Computed values

IrAl(001)/KNbO$_{3}$(001)/IrAl(001) capacitor (P4mm film, Ir-terminated electrodes) under short-circuit boundary conditions, t$_{FE}$ = 17 cation layers, NbO$_{2}$-terminated, IrAl (CsCl type) strained to the FE lattice, sharp interfaces, single domain, layer index starting at the interface at the tail of P by r²SCAN+rVV10 (remark: not checked against measurements; the electrode is strained by up to 6.1%) → Fermi-level density of states of cation layer 7 0.0097 per eV per cation, Fermi-level density of states of cation layer 8 0.00043 per eV per cation, Fermi-level density of states of cation layer 9 0.049 per eV per cation, Fermi-level density of states of cation layer 10 0.0014 per eV per cation, Fermi-level density of states of cation layer 11 0.14 per eV per cation, Fermi-level density of states of cation layer 12 0.0030 per eV per cation
Pt(111)/w-Al$_{0.67}$Sc$_{0.33}$N(0001)/Pt(111) capacitor in short circuit, 8 cation planes thick, ordered alloy with zigzag chains of the rarer cation, fcc Pt strained to fit the film, abrupt single-domain model, with Mg in place of all the outermost cations at its top interface, polarized away from the top interface, planes counted from the interface that the polarization points away from by r²SCAN+rVV10 (remark: not checked against measurements) → Fermi-level density of states of cation layer 7 0.0091 per eV per cation, Fermi-level density of states of cation layer 8 0.018 per eV per cation